Computed values

formula; symmetry; method; density of states at the Fermi level with spin-orbit coupling [per eV per atom]
Co3NiSb12; R-3; DFT (r2SCAN); 0.30
Ta1 Te8 Zr3; R-3m; r2SCAN+rVV10; 0.41